{"formula": "(100) gamma-Sm surface", "xc": "r²SCAN", "surface energy per unit area [J/m²]": 0.8}
{"formula": "TaFeP", "sg": "Pnma", "case": "(013) surface, no spin", "xc": "r²SCAN", "surface energy per unit area [J/m²]": 2.6}
{"formula": "(03-1) triclinic C3H3O3N7 surface", "sg": "#2", "xc": "r2SCAN+rVV10", "surface energy per unit area [J/m²]": 0.1}
{"formula": "(211) cubic intermetallic Pr3Sn surface", "sg": "#221", "xc": "r²SCAN", "surface energy per unit area [J/m²]": 0.9}
{"formula": "Tl3HgBr5", "sg": "I4/mcm", "case": "(110) surface", "xc": "r²SCAN", "surface energy per unit area [J/m²]": 0.1}
{"formula": "(311) tetragonal intermetallic NaCaBi2 surface", "sg": "#123", "xc": "r²SCAN", "surface energy per unit area [J/m²]": 0.4}
{"formula": "(001) monoclinic Bi3SbTe6 surface", "sg": "#11", "xc": "r2SCAN+rVV10", "surface energy per unit area [J/m²]": 0.2}
{"formula": "orthorhombic gallium aluminum nitride (GaAlN2)", "sg": "#33", "case": "(110) surface", "xc": "r²SCAN", "surface energy per unit area [J/m²]": 2.2}
{"formula": "Mg8MnIn7F40", "sg": "C2", "case": "(010) surface", "xc": "r²SCAN", "surface energy per unit area [J/m²]": 0.5}
{"formula": "tetragonal copper cadmium aluminum telluride (CuCd2AlTe4)", "sg": "#121", "case": "(101) surface", "xc": "r2SCAN+rVV10", "surface energy per unit area [J/m²]": 0.5}
{"formula": "(301) tetragonal intermetallic MnCo8 surface", "sg": "#139", "xc": "r²SCAN", "surface energy per unit area [J/m²]": 2.4}
{"formula": "(1-32) triclinic Ag16Al15SbSe8S24 surface", "sg": "#1", "xc": "r²SCAN", "surface energy per unit area [J/m²]": 0.5}
{"formula": "(301) tetragonal intermetallic Nb2Pt surface", "sg": "#136", "xc": "r²SCAN", "surface energy per unit area [J/m²]": 2.5}
{"formula": "(102) tetragonal HfCuSiAs surface", "sg": "#129", "xc": "r²SCAN", "surface energy per unit area [J/m²]": 1.4}
{"formula": "(111) cubic intermetallic Li2RhIn surface", "sg": "#216", "xc": "r²SCAN", "surface energy per unit area [J/m²]": 0.9}
{"formula": "(30-31) hexagonal intermetallic BaCu2Zn3 surface", "sg": "#191", "xc": "r2SCAN+rVV10", "surface energy per unit area [J/m²]": 0.9}
{"formula": "(100) MgCu4Sn-type GdMgNi4 surface", "xc": "r²SCAN", "surface energy per unit area [J/m²]": 1.8}
{"formula": "La2N", "sg": "R-3m", "case": "(10-14) surface", "xc": "r²SCAN", "surface energy per unit area [J/m²]": 0.7}
{"formula": "(011) orthorhombic LiBiSiO4 surface", "sg": "#62", "xc": "r²SCAN", "surface energy per unit area [J/m²]": 0.5}
{"formula": "(100) monoclinic Ag2HgSnTe2S2 surface", "sg": "#5", "xc": "r2SCAN+rVV10", "remark": "may be polar", "surface energy per unit area [J/m²]": 0.7}
{"formula": "Sm2FeIr3", "sg": "R-3m", "case": "(01-15) surface", "xc": "r²SCAN", "surface energy per unit area [J/m²]": 1.9}
{"formula": "(31-1) monoclinic intermetallic MgAg6Al3 surface", "sg": "#11", "xc": "r²SCAN", "surface energy per unit area [J/m²]": 0.8}
{"formula": "(02-21) rhombohedral Re4As6Se3 surface", "sg": "#160", "xc": "r2SCAN+rVV10", "surface energy per unit area [J/m²]": 1.3}
{"formula": "(20-21) hexagonal intermetallic YAg2Zn3 surface", "sg": "#191", "xc": "r²SCAN", "surface energy per unit area [J/m²]": 1.2}
{"formula": "(11-22) trigonal ZrGe2O6 surface", "sg": "#162", "xc": "r2SCAN+rVV10", "surface energy per unit area [J/m²]": 1.7}
{"formula": "hexagonal nickel hafnium antimonide (Ni2HfSb)", "sg": "#194", "case": "(10-10) surface, nonmagnetic calculation", "xc": "r²SCAN", "surface energy per unit area [J/m²]": 1.8}
{"formula": "(11-1) monoclinic Zn2Sn2SbAs3 surface", "sg": "#5", "xc": "r2SCAN+rVV10", "surface energy per unit area [J/m²]": 0.7}
{"formula": "(211) cubic intermetallic ZrCu4Ag surface", "sg": "#216", "xc": "GGA-PBEsol", "surface energy per unit area [J/m²]": 1.9}
{"formula": "rhombohedral lithium copper fluoride (Li3CuF6)", "sg": "#148", "case": "(11-20) surface", "xc": "r2SCAN+U+rVV10", "surface energy per unit area [J/m²]": 0.5}
{"formula": "orthorhombic tin iridium selenide (SnIrSe)", "sg": "#61", "case": "(010) surface", "xc": "r²SCAN", "surface energy per unit area [J/m²]": 1.2}
{"formula": "rhombohedral calcium scandium boride (CaSc17B36)", "sg": "#166", "case": "(10-11) surface", "xc": "r²SCAN", "surface energy per unit area [J/m²]": 2.7}
{"formula": "TiW3", "sg": "Immm", "case": "(103) surface", "xc": "r²SCAN", "surface energy per unit area [J/m²]": 3.4}